First-principles data

We ran r2SCAN on the (0001) surface of ZnWN2 (P3m1) (remark: may be polar) and found that its surface energy is 1.59 J/m².